At the rev-vdW-DF2//r2SCAN+rVV10 level, the reaction N-Si(SiCl3)Cl2* + H → N-Si(SiCl3)Cl* + HCl (ligand's removal by a hydrogen atom; following N-H* + Si2Cl6 → N-Si(SiCl3)Cl2* + HCl; the grafted Si is bonded to one NH of the surface; SiCl3 = trichlorosilyl) on beta-Si<sub>3</sub>N<sub>4</sub> (0001) surface, 6.0 NH<sub>2</sub>/nm² + 6.0 NH/nm² (1.50 nm² cell) (remark: not checked against measurements) shows a ΔE‡ (from the adsorbed state) of 0.34 eV, an apparent activation energy (TS relative to the separated reactants) of 0.22 eV, a reverse activation energy from the adsorbed products of 0.49 eV and a ΔE‡_overall, largest rise from any state to a subsequent one, desorption step included of 0.34 eV.
According to rev-vdW-DF2//r2SCAN+rVV10, the reaction Si-H* + Si(nPr)(OMe)3 → Si-OMe* + SiH(nPr)(OMe)2 (Si(nPr)(OMe)3 = trimethoxy(propyl)silane) on silicon (100) surface, 2×1 dimer reconstruction, with one hydrogen atom on each dimer atom (1.18 nm² cell) (remark: r2SCAN+rVV10 missed its lab check on barriers) has a barrier height measured from the adsorbed state of 1.25 eV and an apparent barrier (transition state vs. separated reactants) of 0.74 eV.
According to RPBE//r2SCAN+rVV10, the reaction PH3(g) + H* → PH2* + H2(g) (exchange with a surface group; the two bonds swap partners) at a surface Ge atom on hydrogen-covered germanium (001) 2×1 surface (2.56 nm² cell) (remark: not checked against measurements) has a ΔE‡ (from the adsorbed state) of 1.95 eV, an apparent activation energy (TS relative to the separated reactants) of 2.15 eV, a reverse activation energy from the adsorbed products of 2.24 eV and a ΔE‡_overall, largest rise from any state to a subsequent one, desorption step included of 2.15 eV.
According to RPBE//r2SCAN+rVV10, the etch step (*C)3Si(OH) + HF(g) + H2O(g) → (*C)2SiF(OH) + *CH + H2O(g) (HF breaking the Si-C back bond, with H2O as the proton's relay) on OH/4H-SiC(0001) (1 OH per surface Si site) (0.98 nm² cell) (remark: r2SCAN+rVV10 missed its lab check on barriers; on the hexagonally stacked one of this polytype's two terraces) has a barrier height ΔE‡ above the adsorbed pre-reaction complex of 4.16 eV, an E(TS) − E(separated reactants) of 3.85 eV and a reverse activation energy relative to the adsorbed products of 1.47 eV.
At the RPBE//r2SCAN+rVV10 level, the ligand transfer F* + HCOOH → HCOO* + HF, which hands HCOO to a top Zn atom (originally bonded to 4 F and 1 O) on fluorinated wz-ZnO(10-10), 11.9 F nm⁻² (1.34 nm² cell) (remark: r2SCAN+rVV10 missed its lab check on barriers; a lower path may exist; the surface is metastable, as it has a lower form) shows a barrier height measured from the adsorbed state of 0.72 eV, an energy of the transition state relative to the isolated reactants of 0.56 eV, a reverse activation energy from the adsorbed products of 0.11 eV and a max_(i<j) (E<sub>j</sub> − E<sub>i</sub>) along the reaction path, including desorption of 0.72 eV.
At the rev-vdW-DF2//r2SCAN+rVV10 level, the etch step *Pt + *Cl → PtCl(g) (the Pt is an adatom, and takes Cl from the terrace) on Pt(111) with 0.9 Cl per nm² on its terrace (1.07 nm² cell) (remark: not checked against measurements; its electronic state is in doubt; the saddle may be that of another motion) shows a forward activation energy of 0.13 eV and a reverse activation energy from the adsorbed products of 0.58 eV.
At the r2SCAN+rVV10 level, the reaction O-Si(nPr)Cl2* + H → O-SiCl2* + C3H8 (ligand's removal by a hydrogen atom; following O-H* + Si(nPr)Cl3 → O-Si(nPr)Cl2* + HCl; the grafted Si is bonded to one O of the surface) on SiO<sub>2</sub>(101) surface (α-cristobalite) bearing 4.9 OH/nm² as single silanols (1.63 nm² cell) (remark: not checked against measurements) shows a ΔE‡ (from the adsorbed state) of 1.00 eV, an apparent activation energy (TS relative to the separated reactants) of 0.99 eV, an E<sub>b</sub>,rev from an intermediate state of 1.73 eV and a ΔE‡_overall, largest rise from any state to a subsequent one, desorption step included of 1.00 eV.
According to rev-vdW-DF2//r2SCAN+rVV10, the reaction H* + H* → H2(g) (recombinative desorption) at the two atoms of one dimer (Si-H and Si-H) on H-covered Si(001)-2×1, with one Sb atom in the nearest like top site that isn't bonded to the site (no H on Sb, 2.36 nm² cell) (remark: r2SCAN+rVV10 missed its lab check on barriers) has an activation energy barrier (E<sub>a</sub>) of 2.51 eV and a reverse activation energy from the adsorbed products of 0.61 eV.
At the PBE0-D3(BJ) on r2SCAN+rVV10 geometries level, the reaction B-N + NH3 → B-NH2 + H-N of one molecule with one B-N bond in sp²-bonded amorphous BN (at the bond with the lowest transition state found) (remark: barely checked against measurements; the glass is a bond-switching model; probably about 0.2 eV too low, to judge by coupled cluster on molecules) shows a reaction barrier measured from the molecule's most stable state beside the bond of 0.25 eV.
At the r2SCAN+rVV10 level, the reaction AlMe2* → AlMe* + Me* (further dissociation; following AlMe3 → AlMe2* + Me*; the grafted Al is bonded to three Mo of the surface) on pristine Mo(110) surface (1.12 nm² cell) (remark: not checked against measurements) shows an activation energy barrier (E<sub>a</sub>) of 0.02 eV and a barrier for the reverse reaction of 0.31 eV.
At the PBE0-D3(BJ) on r2SCAN+rVV10 geometries level, the reaction Zr-O + H2O → Zr-OH + H-O of one molecule with one Zr-O bond in a-ZrSiO<sub>4</sub> (at the bond with the lowest transition state found) (remark: barely checked against measurements; a learned potential made the glass; probably about 0.2 eV too low, to judge by coupled cluster on molecules; the search is unsure in glasses with a metal; the attacked bond doesn't fully break) shows a reaction barrier measured from the molecule's most stable state beside the bond of 0.46 eV.
At the RPBE//r2SCAN+rVV10 level, the reaction SiH2Cl* + H* → SiH2* + HCl(g) (elimination from an adsorbed fragment; the group's Cl leaves with the other site's H) at the two atoms of one dimer (Ge-SiH2Cl and Ge-H) on otherwise hydrogen-covered silicon (001)-(2×1) surface (2.36 nm² cell) (remark: not checked against measurements; a lower path may exist) shows an activation energy from the start of the reaction path of 2.65 eV.
According to r2SCAN on r2SCAN+rVV10 geometries, the reaction Ge-S + H2O → Ge-OH + H-S of one molecule with one Ge-S bond in a-GeS<sub>2</sub> (at one 2.23 Å bond picked as typical, with the attacked Ge bonded to 4 S, and the leaving S to 2 Ge at an angle of 109° to the bond) (remark: barely checked against measurements; a learned potential made the glass; other bonds change too; probably about 0.2 eV too low, to judge by coupled cluster on molecules; includes the molecule's move from another atom, where it may react more easily) has a reaction barrier measured from the molecule's most stable state beside the bond of 1.04 eV.
According to rev-vdW-DF2//r2SCAN+rVV10, the reaction O-H* + HfCp(OMe)3 → O-Hf(C5H5)(OMe)2* + MeOH (HfCp(OMe)3 = (cyclopentadienyl)trimethoxohafnium) on native oxide of Co metal (wurtzite CoO(0001) model, 5.7 bridging OH groups per nm²) (1.40 nm² cell) (remark: r2SCAN+rVV10 missed its lab check on barriers; includes a rearrangement of the surface; this method nearly closes the oxide's gap) has a barrier height measured from the adsorbed state of 0.52 eV.
At the HSE06-D3(BJ)//r2SCAN+rVV10 level, the reaction Ru(EtCp)(NC4H4) → Ru(NC4H4)* + EtCp* (Ru(EtCp)(NC4H4) = (ethylcyclopentadienyl)(pyrrolyl)ruthenium) on hydroxylated monoclinic ZrO<sub>2</sub> (-111) surface with a bridging OH density of 4.5 nm⁻² (1.33 nm² cell) (remark: r2SCAN+rVV10 missed its lab check on barriers) shows a barrier height measured from the adsorbed state of 3.06 eV and an apparent barrier (transition state vs. separated reactants) of 1.19 eV.
According to HSE06-D3(BJ)//r2SCAN+rVV10, the reaction RuCp2 → Ru(C5H5)* + C5H5* (RuCp2 = bis(cyclopentadienyl)ruthenium) on amorphous WO<sub>3</sub> with 4.1 OH/nm² (model of the native oxide on W) (1.46 nm² cell) (remark: r2SCAN+rVV10 missed its lab check on barriers; from a constrained structure, not a true saddle; one patch of a glass that a learned potential made) has a barrier height measured from the adsorbed state of 3.70 eV and an apparent barrier (transition state vs. separated reactants) of 2.80 eV.
According to ωB97M-V//r2SCAN+rVV10, the reaction CH3O3S* + H2O → MeSO3H + OH* at a full inhibitor layer of methanesulfonic acid (bound by MeSO3H + OH* → CH3SO3* + H2O; 4.2 per nm²) on a-HfO<sub>2</sub> (6.7 OH/nm²) (1.19 nm² cell) (remark: r2SCAN+rVV10 missed its lab check on layers' densities and losses; a higher saddle may lie on the way; one patch of a glass that a learned potential made) has a barrier height measured from the adsorbed state of 2.67 eV and an apparent barrier (transition state vs. separated reactants) of 1.65 eV.
At the r2SCAN+rVV10 level, the reaction Cl(g) + H* → HCl(g) (abstraction by a radical) at a surface Si atom on H-covered Si(110) (1.25 nm² cell) (remark: this method missed its lab check on barriers; no saddle was found) shows an activation energy from the start of the reaction path of 0.00 eV and a ΔE‡_overall, largest rise from any state to a subsequent one, desorption step included of 0.22 eV.
According to r2SCAN+rVV10, the reaction Ti-O + HF → Ti-F + H-O of one molecule with one Ti-O bond in a-TiO<sub>2</sub> (at one 1.78 Å bond picked for a low transition state, with the attacked Ti bonded to 5 O, and the leaving O to 2 Ti at an angle of 131° to the bond) (remark: barely checked against measurements; a learned potential made the glass; other bonds change too; probably about 0.2 eV too low, to judge by coupled cluster on molecules; the search is unsure in glasses with a metal; includes the molecule's move from another atom, where it may react more easily; the attacked bond doesn't fully break) has a reaction barrier measured from the molecule's most stable state beside the bond of 0.14 eV.
According to PBE0-D3(BJ) on r2SCAN+rVV10 geometries, the reaction Si-O + H2O → Si-OH + H-O of one molecule with one Si-O bond in a-La<sub>2</sub>Si<sub>2</sub>O<sub>7</sub> (at one 1.64 Å bond picked as typical, with the attacked Si bonded to 4 O, and the leaving O to 1 Si and 2 La at angles of 95° and 118° to the bond) (remark: barely checked against measurements; a learned potential made the glass; other bonds change too; probably about 0.2 eV too low, to judge by coupled cluster on molecules; the search is unsure in glasses with a metal; the highest of 3 saddles; includes the molecule's move from another atom, where it may react more easily; a higher saddle may lie on the way) has a reaction barrier measured from the molecule's most stable state beside the bond of 1.60 eV.
According to rev-vdW-DF2//r2SCAN+rVV10, the reaction H2(g) + CH3* → H* + CH4(g) (exchange with a surface group; the molecule's H atom bonds to the surface group's C atom, and the rest of the molecule stays on the surface) at a surface In atom on H-terminated InN(0001) apart from the reaction site (H on three top atoms in four, a neighbouring In bears H, 1.30 nm² cell) (remark: not checked against measurements) has a ΔE‡ (from the adsorbed state) of 0.95 eV, an apparent activation energy (TS relative to the separated reactants) of 0.81 eV, a reverse activation energy from the adsorbed products of 1.30 eV and a ΔE‡_overall, largest rise from any state to a subsequent one, desorption step included of 0.95 eV.
At the r2SCAN+rVV10 level, the reaction Cl* + H* → HCl(g) (recombinative desorption) at neighbouring atoms of two dimers in one row (Si-Cl and Si-H) on otherwise clean Si<sub>0.25</sub>Ge<sub>0.75</sub>(001)-2×1 (2.51 nm² cell) (remark: this method missed its lab check on barriers; one random arrangement of the alloy; the saddle may be that of another motion) shows an activation energy barrier (E<sub>a</sub>) of 2.39 eV, a reverse activation energy from the adsorbed products of 0.03 eV and a ΔE‡_overall, largest rise from any state to a subsequent one, desorption step included of 2.70 eV.
According to RPBE//r2SCAN+rVV10, the etch step *WO2F + *F → WO2F2(g) (the W is an adatom, and takes F from the terrace) on W(110) whose terrace holds 3.5 F atoms per nm² (1.13 nm² cell) (remark: not checked against measurements; other bonds change too; the saddle may be that of another motion) has a forward activation energy of -0.05 eV, a reverse activation energy from the adsorbed products of 0.03 eV and a max_(i<j) (E<sub>j</sub> − E<sub>i</sub>) along the reaction path, including desorption of 2.48 eV.
At the HSE06-D3(BJ)//r2SCAN+rVV10 level, the reaction AcOH → C2H3O2* + H* (AcOH = acetic acid) on AlN(0001) with 0.75 ML NH<sub>2</sub> + 0.25 ML NH<sub>3</sub> on the surface Al atoms (1.00 nm² cell) (remark: r2SCAN+rVV10 missed its lab check on barriers; the polar slab has an unscreened field) shows a barrier height measured from the adsorbed state of 0.02 eV and an apparent barrier (transition state vs. separated reactants) of -0.56 eV.
According to optB88-vdW//r2SCAN+rVV10, the reaction Ru(EtCp)2 → Ru(EtCp)* + EtCp* (Ru(EtCp)2 = bis(ethylcyclopentadienyl)ruthenium) at a full inhibitor layer of CF3COOH (bound by CF3COOH → C2O2F3* + ½ H2; 6.1 per nm²), less one molecule per cell, on pristine Cu(111) (1.48 nm² cell) (remark: not checked against measurements; a surface atom is drawn up, over an unknown barrier; from a constrained structure, not a true saddle; the adsorbed precursor is ionized, so this holds only at about one per cell; the inhibitors move aside, over an unknown barrier) has a barrier height measured from the adsorbed state of 4.09 eV.
According to RPBE//r2SCAN+rVV10, the reaction AlMe2* → AlMe* + Me* (further dissociation; following AlMe3 → AlMe2* + Me*; the grafted Al is bonded to two O of the surface) on bare amorphous InGaZnO4 (1.16 nm² cell) (remark: not checked against measurements; one patch of a glass that a learned potential made) has an activation energy barrier (E<sub>a</sub>) of 0.23 eV and a barrier for the reverse reaction of 1.06 eV.
At the rev-vdW-DF2//r2SCAN+rVV10 level, the ligand transfer F* + AlCl(CH3)2 → Cl* + AlF(CH3)2, which hands Cl to a top Ca atom (originally bonded to 7 F) on CaF2(111) (1.52 nm² cell) (remark: r2SCAN+rVV10 missed its lab check on barriers; a higher saddle may lie on the way; a lower path may exist) shows a barrier height measured from the adsorbed state of 0.85 eV, an energy of the transition state relative to the isolated reactants of -0.65 eV, a reverse activation energy from the adsorbed products of 1.28 eV and a max_(i<j) (E<sub>j</sub> − E<sub>i</sub>) along the reaction path, including desorption of 1.58 eV.
According to HSE06-D3(BJ)//r2SCAN+rVV10, the reaction O-H* + Ru(C6H6)(chd) → O-Ru(chd)(C6H6·H)* (Ru(C6H6)(chd) = (benzene)(1,3-cyclohexadiene)ruthenium) on amorphous Ta2O5 with 4.7 OH per nm² (1.27 nm² cell) (remark: r2SCAN+rVV10 missed its lab check on barriers; a lower path may exist; one patch of a glass that a learned potential made; the slab has a lower form) has a barrier height measured from the adsorbed state of 1.66 eV and an apparent barrier (transition state vs. separated reactants) of 0.17 eV.
At the optB88-vdW//r2SCAN+rVV10 level, the reaction O-H* + RuCpEt(CO)2 → O-RuEt(CO)2* + CpH (RuCpEt(CO)2 = dicarbonyl(cyclopentadienyl)(ethyl)ruthenium) on amorphous Al2O3 with 7.2 OH per nm² (1.11 nm² cell) (remark: r2SCAN+rVV10 missed its lab check on barriers; a higher saddle may lie on the way; includes a surface proton's move; one patch of a glass that a learned potential made; the slab has a lower form) shows a barrier height measured from the adsorbed state of 1.16 eV.
At the r2SCAN+rVV10 level, the reaction C5H13O2Si* → C3H7* + C2H6O2Si* at a full inhibitor layer of trimethoxy(propyl)silane (bound by Si(nPr)(OMe)3 → SiC5H13O2* + CH3O*; 1.3 per nm²) on bare C54 TiSi<sub>2</sub>(001) surface (1.57 nm² cell) (remark: this method missed its lab check on layers' densities and losses; the slab has a lower form) shows a kinetic barrier of 1.88 eV.
At the optB88-vdW//r2SCAN+rVV10 level, the reaction O-H* + HfCpCl3 → O-Hf(C5H5)Cl2* + HCl (HfCpCl3 = trichloro(cyclopentadienyl)hafnium) on Cu<sub>2</sub>O(100) with a bridging OH density of 5.6 nm⁻², as a model of the native oxide on Cu (1.43 nm² cell) (remark: r2SCAN+rVV10 missed its lab check on barriers; includes a rearrangement of the surface) shows a barrier height measured from the adsorbed state of 0.63 eV.
At the r2SCAN+rVV10 level, the reaction Ta(NtBu)(NMe2)3 → Ta(NMe2)3* + NtBu* (Ta(NtBu)(NMe2)3 = (tert-butylimido)tris(dimethylamido)tantalum) on bare Ru(0001) (1.01 nm² cell) (remark: this method missed its lab check on barriers; crowded by its periodic images) shows a barrier height measured from the adsorbed state of 0.80 eV and an apparent barrier (transition state vs. separated reactants) of -3.22 eV.